Computed values

Within GFN1-xTB (tight binding), Ge2Si5 (Cm) is found to have a calculated widest gap near the Fermi level of 0.408 eV and a calculated gap between filled and empty levels of 0.408 eV.